Calculated properties

Q: What does PBEsol on HSE06 geometries give for the vacancy-titanium pair (V_Si–Ti_Hf) in zircon-type hafnium orthosilicate (charge -3, spin 1/2, about Cs symmetry, nucleus: O with 2 Hf at 2.05 to 2.12 Å and 1 O at 2.21 Å, with the most spin)?
A: The a_iso(¹⁷O) is -45.9 MHz, the anisotropic part b of the ¹⁷O hyperfine interaction (A∥ = a_iso + 2b) is -113 MHz, the ¹⁷O nuclear quadrupole coupling e²Qq/h is -12.2 MHz and the spin-up minus spin-down electron count in the atom's Voronoi cell is 0.756 electrons.

Q: What does PBEsol + Landauer transport give for O solute at the fcc Ir Σ3 (111)[1-10] STGB (coherent twin) (solute in place of Ir, solute density per area 3.12 nm⁻²) (remark: the same calculation in r2SCAN missed its lab check on pure metals' clean boundaries; may not be converged)?
A: The change in specific resistance relative to the clean grain boundary is 0.291 fΩ m², the area-specific resistance is 0.387 fΩ m², the mean electron reflectivity is 42.5 % and the Landauer conductance per unit area is 1.099 ×10¹⁵ S/m².

Task: estimate the rev-vdW-DF2 result for the reaction C2H5* → CH3CH* + H* on Al-terminated Ni2Al3(10-11) (remark: not checked against measurements).
Answer: energy change of the surface reaction, each species adsorbed on its own 0.01 eV

Task: estimate the PBEsol result for the band of the Ge-B stretch of BH2 bonded to two Ge (the higher in wavenumber of 2 such; one mode per cell) at the reacting site after the step BH3(g) → BH2* + H* (at the two atoms of one dimer (bare Ge and bare Ge)) on clean 2×1-reconstructed Si(001) surface (lateral cell size 2.4 nm²) (remark: the product may have lower forms).
Answer: wave number (harmonic) 581 cm^-1

Task: estimate the harmonic transition-state theory on rev-vdW-DF2 result for the surface step chd* → cyclo[CH2CHCHCHCHCH]* + H* on the Mo(110) surface carrying 2.7 preadsorbed CH2CHCH2 per nm² (1.12 nm² cell, chd: 1,3-cyclohexadiene) (remark: this method missed its lab check on clean surfaces' barriers; the layer rearranges into a higher form than its reference, and a lower one may exist; any barrier to entering the layer is left out; may be too fast, as any rise to the separated fragments isn't counted).
Answer: log₁₀ of the reaction probability per gas-surface collision at 300 °C, without blocking by the layer 0.0

Q: What does r2SCAN+rVV10 on rev-vdW-DF2 geometries give for an ordered monolayer of the sulfonic acid C6H6O3S (R-SO3H → RSO3* + ½ H2, R = phenyl) on clean Al(111) single-crystal surface (4.84 × 10¹⁴ molecules/cm², 2 per cell) (remark: not checked against measurements)?
A: The surface work function prior to functionalisation is 4.16 eV.

Q: What does LAK on r2SCAN geometries give for a Zn atom (neighbours O at 1.95, 1.98 and 2.02 Å; H at 1.62 Å; nearest metal Zn at 2.78 Å; 1.62 Å from the defect) at an O vacancy holding one H (charge -1; as H on metal; the missing O was bonded to 1 In and 2 Zn; nearest metals Zn at 1.7 Å, Zn at 1.9 Å, In at 2.1 Å, Zn at 3.3 Å and Zn at 3.5 Å) in amorphous In-Zn oxide (In:Zn = 1:1) (remark: such values missed their lab check; a learned potential made the glass; it may ionize in a larger cell; metals trap two of the electrons, and in HSE06 such forms are almost never as stable as charge +1; the sign means little, as η is near 1)?
A: The QCC C_Q for Zn-67 is -15.5 MHz and the quadrupole asymmetry parameter η is 0.96.

Task: estimate the r²SCAN result for an In atom (bonded to 5 O; 2.74 Å from the defect) at interstitial H (charge +1; as a hydroxyl; nearest metals In at 2.5 Å, Ga at 2.6 Å, Zn at 2.6 Å, In at 2.6 Å and In at 2.7 Å) in amorphous multicomponent oxide with In, Ga and Zn cations in a mole ratio of 3:1:1 (remark: such values missed their lab check, which had only other elements; a learned potential made the glass).
Answer: C_Q (e²qQ/h) of ¹¹⁵In 130 MHz and quadrupole asymmetry parameter η 0.79

Task: estimate the PBEsol result for ZnS, layered hexagonal, buckling suppressed by constraint, Ca dopant on 25% of cation sites (fully relaxed, single Zn36Ca12S48 SQS) (remark: not checked against measurements).
Answer: unit-cell parameter a 4.140 Å and lattice parameter c 5.605 Å

Task: estimate the B3LYP-D4/C-PCM result for the first transition state in the aqueous cleavage of the Si-O bond of Si(OH)3-OB(OH)2 (a cluster model of borosilicate glass) by F⁻ with NH4⁺ (3 further explicit waters, etchant at 1 mol/L, its parts already together, associative path; at this point: Si-F forms).
Answer: d(Si–O) for the bond to the leaving group 1.633 Å, magnitude of the imaginary vibrational frequency 202 cm^-1, length of the partially formed Si-F bond 2.272 Å and ∠(forming bond, bond to LG) 87 degrees

Task: estimate the LAK on r2SCAN geometries result for an O atom (neighbours Zn at 1.94 Å (which has 3 O), Zn at 2.01 Å (4 O), Zn at 2.02 Å (4 O), Zn at 2.15 Å (4 O); 1.52 Å from the defect) at an O vacancy (charge +2; the missing O was bonded to 4 Zn; nearest metals Zn at 1.8 Å, Zn at 1.9 Å, Zn at 2.0 Å, Zn at 2.1 Å and Zn at 3.0 Å) in amorphous ternary oxide containing indium and zinc in a mole ratio of 1 to 3 (remark: such values missed their lab check; a learned potential made the glass).
Answer: electric quadrupole coupling constant C_Q of the O-17 nucleus 2.19 MHz and quadrupole asymmetry parameter η 0.36

Task: estimate the r²SCAN result for the vacancy-magnesium pair (V_O–Mg_Sc) in cubic scandium(III) oxide in Ia-3 (+1 charge state, on the scandium site with 6 oxygen neighbors between 2.08 and 2.16 Å) (remark: such values missed their lab check, which had only other elements).
Answer: initial-state chemical shift of the scandium 2p binding energy for one atom 4.5 Å from the centre of the defect, referenced to the perfect lattice 0.35 eV and initial-state chemical shift of the scandium 2p binding energy for one atom 5.1 Å from the centre of the defect, referenced to the perfect lattice 0.43 eV

Task: estimate the PBEsol ΔSCF on r2SCAN+rVV10 geometries result for an In atom (bonded to 3 C, and to O of the surface) of intact adsorbed (3-dimethylaminopropyl)dimethylindium on OH-terminated amorphous InGaZnO4 (6.9 OH nm⁻²) (at a coverage of 0.86/nm²) (remark: not checked against measurements; one small patch, and a learned potential made the glass; the surface is metastable, as it has a lower form; partly dissociated, with a bond stretched by over 18%; a bond of the surface opens).
Answer: core-level In 3d5/2 binding-energy shift (relative to In bonded to 3 C and N in gaseous InMe2(dmp)) -0.66 eV

Task: estimate the HSE06 result for the silicon-carbon pair (Si_Al–C_Al) in alpha-aluminium oxide (charge -1, spin 1/2, about C1 symmetry, nucleus: O with 3 Al at 1.76 to 1.84 Å, 2.29 Å from the atom with the most spin).
Answer: a_iso(¹⁷O) -73.7 MHz, anisotropic part b of the ¹⁷O hyperfine interaction (A∥ = a_iso + 2b) -16.1 MHz, ¹⁷O nuclear quadrupole coupling e²Qq/h 3.05 MHz, η 0.58, spin-up minus spin-down electron count in the atom's Voronoi cell 0.093 electrons and spin-up minus spin-down s occupation in the atom's PAW sphere 0.009 electrons

Q: What does HSE06 give for a boron-on-nitrogen antisite defect (B_N) in cubic BN (boron nitride) in F-43m (charge -1, spin 1/2, about C3v symmetry, nucleus: B with 4 N at 1.56 to 1.57 Å, 4.02 Å from the atom with the most spin, mean of 3 alike) (remark: in a test radical the isotropic part was over 25% off the all-electron value)?
A: The ¹¹B Fermi contact term A_iso is 9.66 MHz and the A_dip(¹¹B) (A∥ = A_iso + 2A_dip) is 1.59 MHz.

Q: What does r²SCAN give for an In atom (neighbours O at 2.11, 2.12, 2.14 and 2.19 Å; H at 1.82 Å; nearest metal Zn at 2.95 Å; 1.82 Å from the defect) at interstitial H (charge -1; as H on metal; nearest metals In at 1.8 Å, Zn at 2.0 Å, Ga at 2.7 Å, In at 2.8 Å and Zn at 2.9 Å) in amorphous In-Ga-Zn oxide (In:Ga:Zn = 3:1:2) (remark: such values missed their lab check, which had only other elements; a learned potential made the glass; usually not the lowest form at this charge; includes a lasting rearrangement of the glass)?
A: The C_Q (e²qQ/h) of ¹¹⁵In is 258 MHz and the quadrupole asymmetry parameter η is 0.64.

Task: estimate the LAK on r2SCAN geometries result for an O atom (bonded to 1 Ga and 3 Zn; 3.15 Å from the defect) at interstitial H (charge +1; as a hydroxyl; nearest metals Zn at 2.3 Å, Zn at 2.3 Å, Ga at 2.4 Å, Zn at 2.5 Å and Ga at 3.0 Å) in amorphous ternary oxide containing gallium and zinc in a mole ratio of 1 to 1 (remark: such values missed their lab check; a learned potential made the glass).
Answer: electric quadrupole coupling constant C_Q of the O-17 nucleus 2.59 MHz

Task: estimate the r2SCAN-D4/SMD//B3LYP-D4 result for the splitting of the silicon–nitrogen bond of Si(NH2)2-NH in the Si(NH2)2NH(SiH2NH)3 ring, a molecular model of silicon nitride, on reaction with HF2⁻ in water (plus 3 explicit H2O, etchant conc. 1 M, proceeding associatively) (remark: this method missed its lab check; the change with temperature is unreliable; probably overstates the barrier, as another protonated group would leave first; ωB97M-V's Si-N barriers are far below those from measured etch rates).
Answer: log10 of the Eyring rate constant per bond (s⁻¹) at 80 °C and 1 M etchant 4.9

Q: What does PBEsol with a finer k-mesh on r2SCAN+rVV10 geometries give for an MFM capacitor at V = 0 (film: Pca21 Hf0.5Zr0.5O2 (111), both electrodes: Ru (0001)) (6 cation planes thick, ordered alloy, hcp Ru strained to fit the film, abrupt single-domain model, polarization counted from cubic fluorite, with Hf in place of all the outermost cations at its top interface, at the top electrode) (remark: the same calculation in r2SCAN+rVV10 missed its lab check; includes any change in the interface's bonding)?
A: The ΔφBn on switching P from pointing toward the electrode to pointing away from it is -0.15 eV.

Q: What does r²SCAN give for tetragonal IrO2 (iridium dioxide) in P42/mnm (rutile-type, pulled along [110] with all other stress components at zero) (remark: past the first instability in r2SCAN)?
A: The volumetric strain at a tensile strain of 15% is 10.7 %, the volumetric strain at a tensile strain of 16.3% is 11.8 %, the volumetric strain at a tensile strain of 17.5% is 12.9 %, the volumetric strain at a tensile strain of 18.8% is 14.0 % and the volumetric strain at a tensile strain of 20% is 15.2 %.

Task: estimate the r²SCAN result for cubic CdTe (cadmium telluride) in F-43m (equitriaxial tensile stress state).
Answer: volumetric strain at 0.8% mean normal strain 2.4 %, volumetric strain at 2% mean normal strain 6.1 %, volumetric strain at 4% mean normal strain 12.5 %, volumetric strain at 6% mean normal strain 19.1 %, volumetric strain at 8% mean normal strain 26.0 % and volumetric strain at 10% mean normal strain 33.1 %

Q: What does LAK ΔSCF on r2SCAN geometries give for a Ga atom (with a share of the trapped electrons; neighbours O at 1.86, 1.94, 1.97 and 2.02 Å; nearest metal Ga at 2.60 Å; 1.61 Å from the defect) at an O vacancy (charge 0; the missing O was bonded to 3 Ga; nearest metals Ga at 1.4 Å, Ga at 1.6 Å, Ga at 2.0 Å, Ga at 2.8 Å and Zn at 3.1 Å) in amorphous ternary oxide containing gallium and zinc in a mole ratio of 5 to 1 (remark: not checked against measurements; a learned potential made the glass)?
A: The Ga 2p core-level binding energy shift relative to the Ga average in the defect-free film is -0.56 eV.

Task: estimate the HSE06 on r2SCAN+rVV10 geometries result for La-doped monoclinic ZrO2 (P21/c) with La on 6.25% of cation sites and charge-compensating vacancies on 1.56% of O sites (in-plane lattice fixed to the polar phase's (111) plane at +1% biaxial strain, most stable orientation of this phase, one Zr30La2O63 special quasirandom structure) (remark: not checked against measurements).
Answer: energy relative to the polar orthorhombic Pca2_1 film 30.7 meV per formula unit

Q: What does r2SCAN+rVV10 give for the reaction O-H* + O-Al(acac)2* → (O)2Al(acac)* + Hacac (later ligand exchange; following O-H* + Al(acac)3 → O-Al(acac)2* + Hacac; the grafted Al is bonded to one O of the surface) on OH-terminated amorphous SiO2 (4.1 OH nm⁻²) (periodic cell with a 1.45 nm² cross section) (remark: may be largely strain; one patch of a glass that a learned potential made)?
A: The product bond length r(Al–O) for the newly formed bond is 1.74 Å.